{"formula": "unsupported 8-cation-layer (011) slab cleaved from ferroelectric o-Hf₀.₅Zr₀.₅O₂ (Pca21)", "case": "bare slab strained biaxially to +1.5%, with c as the polar axis and Hf planes alternating with Zr planes", "xc": "r²SCAN+rVV10", "remark": "not checked against measurements; it may have no barrier to the lower form; only metastable", "mean M–(μ_2-O) bond distance on the face with negative bound charge [Å]": 2.01, "⟨q_Bader⟩ of O bound to 2 cations at the P− face [e]": -1.25, "mean M–(μ_3-O) bond distance on the face with negative bound charge [Å]": 2.13, "⟨q_Bader⟩ of O bound to 3 cations at the P− face [e]": -1.32}
{"formula": "a free-standing (001) film of 4 cation layers cut from polar orthorhombic (Pca21) HfO2", "case": "polar axis c, 1×2 cell, with 1 × (O²⁻ added on the positive face and O²⁻ taken off on the negative face) per 52 Å² cell", "xc": "r²SCAN+rVV10", "remark": "not checked against measurements; it may have no barrier to the lower form; only metastable", "mean M–(μ_2-O) bond distance on the face with negative bound charge [Å]": 2.00, "⟨q_Bader⟩ of O bound to 2 cations at the P− face [e]": -1.23, "mean M–(μ_3-O) bond distance on the face with negative bound charge [Å]": 2.14, "⟨q_Bader⟩ of O bound to 3 cations at the P− face [e]": -1.33, "mean M–(μ_4-O) bond distance on the face with negative bound charge [Å]": 2.21, "⟨q_Bader⟩ of O bound to 4 cations at the P− face [e]": -1.36}